Calculated properties

Formula, Space group, System, Method, Remark, Calculated bandgap energy [eV]
Au6Sn2Bi3Sb, Amm2, "+1.6% uniaxial strain along [001], other dimensions held", HSE06, -, 0.0
Ru2ZnGa, I4/mmm, on the lattice of Fe2ZnGa, HSE06, -, 0.0
CS2, Pnma, at 2 GPa, DD-RSH-CAM, -, 4.6
Ge5Si10C, P3m1, -, r²SCAN, -, 0.0
CrAlF6, R-3, -, HSE06, -, 5.6
Te2O3F2, P-1, -, rev-vdW-DF2, -, 3.2
Na2NiO3, C2/m, on the lattice of Na2PdO3, PBEsol+DMFT, -, 1.1
Ni7Si, P-6m2, -, HISS, doubtful: the cell isn't fully relaxed, 0.0